{"compound": "free-standing (010) slab of monoclinic (P21/c) HfO2 with 6 cation layers", "system": "under +1.5% biaxial strain, clean surfaces", "method": "r²SCAN+rVV10", "remark": "not checked against measurements", "mean Bader charge of the cations in cation layer 1, counted inward from the surface and averaged over the two faces [e]": 2.62, "mean Bader charge of the cations in cation layer 2, counted inward from the surface and averaged over the two faces [e]": 2.64, "mean Bader charge of the cations in cation layer 3, counted inward from the surface and averaged over the two faces [e]": 2.66}
{"compound": "a free-standing (100) film of 8 cation layers cut from polar orthorhombic (Pca21) ZrO2", "system": "polar axis c, in-plane lattice relaxed, with areas as cut, bare", "method": "r²SCAN+rVV10", "remark": "not checked against measurements; the film left that phase as it relaxed, and what it became depends on the search", "mean Bader charge of the cations in cation layer 1, counted inward from the surface and averaged over the two faces [e]": 2.62, "mean Bader charge of the cations in cation layer 2, counted inward from the surface and averaged over the two faces [e]": 2.66, "mean Bader charge of the cations in cation layer 3, counted inward from the surface and averaged over the two faces [e]": 2.67, "mean Bader charge of the cations in cation layer 4, counted inward from the surface and averaged over the two faces [e]": 2.67}
{"compound": "free-standing (-111) slab of monoclinic (P21/c) Hf0.5Zr0.5O2 with 3 cation layers", "system": "alternating Hf/Zr layers, 4 substitution(s) of 2 F for one O per 44 Å² cell on each side", "method": "r²SCAN+rVV10", "remark": "not checked against measurements", "mean Bader charge of the cations in cation layer 1, counted inward from the surface and averaged over the two faces [e]": 2.74, "mean Bader charge of the cations in cation layer 2, counted inward from the surface and averaged over the two faces [e]": 2.67}